r2SCAN with HSE06 band edges predicts that F on O's site in Sr2LaGaO5 in Fmmm (site 8e at 0.25 0.25 0, in the growth that favours it most) (remark: further charges may be stable) has a defect formation energy at the valence band maximum (q = +1) of -2.61 eV and a defect formation energy at the valence band maximum (q = -1) of 5.63 eV.